Calculated properties

Within transition-state theory with Eckart tunneling on PW6B95-D3(BJ)//ωB97X-D3(BJ), the vapor-phase conversion of WCl5 to W(N(CH3)2)Cl4 by ligand exchange with SiH3N(CH3)2 (byproduct SiH3Cl) (remark: not checked against measurements; overstated, as the saddle lies below the reactants; strong spin-orbit coupling is left out) is found to have a log10 of the rate constant in cm³ molecule⁻¹ s⁻¹ (100 °C, high-pressure limit) of -15.9, a log10 of the rate constant in cm³ molecule⁻¹ s⁻¹ (200 °C, high-pressure limit) of -16.0, a log10 of the rate constant in cm³ molecule⁻¹ s⁻¹ (300 °C, high-pressure limit) of -16.0 and a log10 of the rate constant in cm³ molecule⁻¹ s⁻¹ (400 °C, high-pressure limit) of -16.0.
the gas-phase ligand-exchange reaction WCl6 + Zn(C2H5)2 → W(C2H5)Cl5 + Zn(C2H5)Cl was studied in transition-state theory with Eckart tunneling on PBE0-D3(BJ)//ωB97X-D3(BJ) (ωB97X-V for some structures) (remark: not checked against measurements), where its log10 of the rate constant in cm³ molecule⁻¹ s⁻¹ (100 °C, high-pressure limit) equals -23.0, its log10 of the rate constant in cm³ molecule⁻¹ s⁻¹ (200 °C, high-pressure limit) equals -21.3, its log10 of the rate constant in cm³ molecule⁻¹ s⁻¹ (300 °C, high-pressure limit) equals -20.1 and its log10 of the rate constant in cm³ molecule⁻¹ s⁻¹ (400 °C, high-pressure limit) equals -19.3.
Within transition-state theory with Eckart tunneling on ωB97M-V//ωB97X-D3(BJ), the gas-phase protolysis Cu(hfac)(vtms) + HCl → Cu(vtms)Cl + Hhfac (Hhfac: hexafluoroacetylacetone (enol), hfac: hexafluoroacetylacetonate, vtms: vinyltrimethylsilane, SiC5H12) (remark: this method missed its lab check on rates) is found to have a log10 of the rate constant in cm³ molecule⁻¹ s⁻¹ (100 °C, high-pressure limit) of -14.7, a log10 of the rate constant in cm³ molecule⁻¹ s⁻¹ (200 °C, high-pressure limit) of -14.5, a log10 of the rate constant in cm³ molecule⁻¹ s⁻¹ (300 °C, high-pressure limit) of -14.4 and a log10 of the rate constant in cm³ molecule⁻¹ s⁻¹ (400 °C, high-pressure limit) of -14.3.
the gas-phase reaction MoOCl4 + HOSiH2OSiH2OH → MoO(OSiH2OSiH2OH)Cl3 + HCl (path: proton relay through the neighboring OH; second reactant: a molecular model of a pair of neighbouring silanols; surface modeled: silica) was studied in transition-state theory with Eckart tunneling on r2SCAN-D4//ωB97X-D3(BJ) (remark: not checked against measurements; the direct proton transfer may be lower), where its log10 of the rate constant in cm³ molecule⁻¹ s⁻¹ (100 °C, high-pressure limit) equals -16.9, its log10 of the rate constant in cm³ molecule⁻¹ s⁻¹ (200 °C, high-pressure limit) equals -16.9, its log10 of the rate constant in cm³ molecule⁻¹ s⁻¹ (300 °C, high-pressure limit) equals -16.9 and its log10 of the rate constant in cm³ molecule⁻¹ s⁻¹ (400 °C, high-pressure limit) equals -16.9.
Within transition-state theory with Eckart tunneling on ωB97M-V//ωB97X-D3(BJ), the gas-phase formation of Hf(SiHCl2)Cl3 and HCl from HfCl4 and SiH2Cl2 by silylation (remark: not checked against measurements) is found to have a log10 of the rate constant in cm³ molecule⁻¹ s⁻¹ (100 °C, high-pressure limit) of -41.9, a log10 of the rate constant in cm³ molecule⁻¹ s⁻¹ (200 °C, high-pressure limit) of -36.0, a log10 of the rate constant in cm³ molecule⁻¹ s⁻¹ (300 °C, high-pressure limit) of -32.2 and a log10 of the rate constant in cm³ molecule⁻¹ s⁻¹ (400 °C, high-pressure limit) of -29.5.
the gas-phase reaction Ru(dmbd)(CO)2 + Si(OH)(NH2)3 → RuH(OSi(NH2)3)(dmbd)(CO)2 (second reactant: a molecular model of a silanol on nitride; surface modeled: silicon nitride; dmbd: 2,3-dimethylbutadiene) was studied in transition-state theory with Eckart tunneling on PBE0-D3(BJ)//ωB97X-D3(BJ) (remark: not checked against measurements; part of the path wasn't followed, so the barrier may be higher), where its log10 of the rate constant in cm³ molecule⁻¹ s⁻¹ (100 °C, high-pressure limit) equals -28.3, its log10 of the rate constant in cm³ molecule⁻¹ s⁻¹ (200 °C, high-pressure limit) equals -25.9, its log10 of the rate constant in cm³ molecule⁻¹ s⁻¹ (300 °C, high-pressure limit) equals -24.3 and its log10 of the rate constant in cm³ molecule⁻¹ s⁻¹ (400 °C, high-pressure limit) equals -23.2.
the gas-phase reaction HF + Si(CH3)(OSiH3)3 → CH4 + SiF(OSiH3)3 (second reactant: a molecular model of a methyl; surface modeled: a low-k organosilicate) was studied in transition-state theory with Eckart tunneling on r2SCAN-D4//ωB97X-D3(BJ) (remark: not checked against measurements), where its log10 of the rate constant in cm³ molecule⁻¹ s⁻¹ (100 °C, high-pressure limit) equals -30.9, its log10 of the rate constant in cm³ molecule⁻¹ s⁻¹ (200 °C, high-pressure limit) equals -27.2, its log10 of the rate constant in cm³ molecule⁻¹ s⁻¹ (300 °C, high-pressure limit) equals -24.8 and its log10 of the rate constant in cm³ molecule⁻¹ s⁻¹ (400 °C, high-pressure limit) equals -23.1.
the gas-phase reaction Si(CH3)3(NHSi(CH3)3) + SiF(OSiH3)3 → SiF(CH3)3 + Si(CH3)3(NHSi(OSiH3)3) (second reactant: a molecular model of a fluoride; surface modeled: silica) was studied in transition-state theory with Eckart tunneling on PBE0-D3(BJ)//ωB97X-D3(BJ) (remark: not checked against measurements; part of the path wasn't followed, so the barrier may be higher), where its log10 of the rate constant in cm³ molecule⁻¹ s⁻¹ (100 °C, high-pressure limit) equals -32.4, its log10 of the rate constant in cm³ molecule⁻¹ s⁻¹ (200 °C, high-pressure limit) equals -29.5, its log10 of the rate constant in cm³ molecule⁻¹ s⁻¹ (300 °C, high-pressure limit) equals -27.5 and its log10 of the rate constant in cm³ molecule⁻¹ s⁻¹ (400 °C, high-pressure limit) equals -26.1.
Within transition-state theory with Eckart tunneling on PW6B95-D3(BJ)//ωB97X-D3(BJ), the gas-phase reaction WCl5 + SiF(OH)(OSiH3)2 → W(OSiF(OSiH3)2)Cl4 + HCl (second reactant: a molecular model of a silanol beside a fluoride; surface modeled: silica) (remark: not checked against measurements; overstated, as the saddle lies below the reactants; strong spin-orbit coupling is left out) is found to have a log10 of the rate constant in cm³ molecule⁻¹ s⁻¹ (100 °C, high-pressure limit) of -15.7, a log10 of the rate constant in cm³ molecule⁻¹ s⁻¹ (200 °C, high-pressure limit) of -15.9, a log10 of the rate constant in cm³ molecule⁻¹ s⁻¹ (300 °C, high-pressure limit) of -16.1 and a log10 of the rate constant in cm³ molecule⁻¹ s⁻¹ (400 °C, high-pressure limit) of -16.1.
Within transition-state theory with Eckart tunneling on r2SCAN-D4//ωB97X-D3(BJ), the gas-phase oxidative addition of Si2H6 to Ni(CO)3 to form Ni(SiH3)2(CO)3 (remark: the same calculation in ωB97M-V missed its lab check on rates; may be far slower at low pressure) is found to have a log10 of the rate constant in cm³ molecule⁻¹ s⁻¹ (100 °C, high-pressure limit) of -14.4, a log10 of the rate constant in cm³ molecule⁻¹ s⁻¹ (200 °C, high-pressure limit) of -14.3, a log10 of the rate constant in cm³ molecule⁻¹ s⁻¹ (300 °C, high-pressure limit) of -14.2 and a log10 of the rate constant in cm³ molecule⁻¹ s⁻¹ (400 °C, high-pressure limit) of -14.1.
the gas-phase reaction Mo(cyclo[CH2CHCHCHCHCHCH])(CO)2 + Si(NH2)4 → MoH(cyclo[CH2CHCHCHCHCHCH])(NHSi(NH2)3)(CO)2 (second reactant: a molecular model of an amino group; surface modeled: silicon nitride) was studied in transition-state theory with Eckart tunneling on PBE0-D3(BJ)//ωB97X-D3(BJ) (remark: not checked against measurements), where its log10 of the rate constant in cm³ molecule⁻¹ s⁻¹ (100 °C, high-pressure limit) equals -17.6, its log10 of the rate constant in cm³ molecule⁻¹ s⁻¹ (200 °C, high-pressure limit) equals -17.2, its log10 of the rate constant in cm³ molecule⁻¹ s⁻¹ (300 °C, high-pressure limit) equals -16.8 and its log10 of the rate constant in cm³ molecule⁻¹ s⁻¹ (400 °C, high-pressure limit) equals -16.6.
Within transition-state theory with Eckart tunneling on r2SCAN-D4//ωB97X-D3(BJ), the gas-phase ligand-exchange reaction SiCl4 + Al(C2H5)3 → SiCl3CH2CH3 + Al(C2H5)2Cl (remark: not checked against measurements) is found to have a log10 of the rate constant in cm³ molecule⁻¹ s⁻¹ (100 °C, high-pressure limit) of -26.1, a log10 of the rate constant in cm³ molecule⁻¹ s⁻¹ (200 °C, high-pressure limit) of -23.9, a log10 of the rate constant in cm³ molecule⁻¹ s⁻¹ (300 °C, high-pressure limit) of -22.4 and a log10 of the rate constant in cm³ molecule⁻¹ s⁻¹ (400 °C, high-pressure limit) of -21.4.